Computed values

aqueous cleavage of the Si-O bond of Si(CH₃)₂-O in the ring Si(CH₃)₂O(SiH₂O) (a cluster model of a low-k organosilicate) by OH⁻, 3 extra explicit H2O, [etchant] = 1 M, direct route, no adduct
functional: ωB97M-V/SMD//B3LYP-D4
remark: this method missed its lab check
free energy of activation ΔG_act (25 °C, max. rise from reactants or any prior minimum): 36.9 kJ mol⁻¹
log₁₀(k_TST/s⁻¹) per bond (25 °C, [etchant] = 1 M): 6.3
decimal logarithm of the second-order Eyring rate coefficient per bond in dm³ mol⁻¹ s⁻¹ at 25 °C and infinite dilution: 6.3

aqueous cleavage of the Si-C bond of SiF3-CH2SiH3 (a cluster model of SiC or SiCO) by water (helped by NH3), associative pathway, 3 additional explicit waters, etchant concentration 1 mol/L
functional: ωB97M-V/C-PCM//B3LYP-D4
remark: this method missed its lab check
free energy of activation ΔG_act (25 °C, max. rise from reactants or any prior minimum): 132.6 kJ mol⁻¹
log₁₀(k_TST/s⁻¹) per bond (25 °C, [etchant] = 1 M): -10.4